DFT results

Within HISS, H interstitial in amorphous In-Sn-Zn-O (In:Sn:Zn = 1:1:1) (remark: a learned potential made the glass; not checked against measurements; some of its traps are shallow in r2SCAN, and may ionise in a larger cell) is found to have a SD over sites of E(OH beside 2 trapped e⁻) − E(hydride) at q = -1 of 0.87 eV.